CsAgSn2O3 (C2) by r2SCANh => calculated VBM–CBM gap 1.95 eV